* Mg3NiO4 [Cmmm]: N12-SX hole mass (harmonic mean over directions) 1.901 m_e, largest spin moment on one atom 1.688 μB
* Mg2AlNbO6 [Fm-3m]: revTPSS (remark: doubtful) hole mass (harmonic mean over directions) 1.394 m_e
* 2H-SnS₂ [P-3m1, no. 164], applied [1-100]–[11-20] shear of +3.6%: r²SCAN+D3(BJ) hole mass (harmonic mean over directions) 1.187 m_e, energy relative to the unstrained cell 4.675 meV/atom, shear stress 1.810 GPa
* ordered Al₂SSe₁.₅Te₀.₅ [Pm, no. 6]: r²SCAN+D3(BJ) (remark: doubtful) hole mass (harmonic mean over directions) 0.400 m_e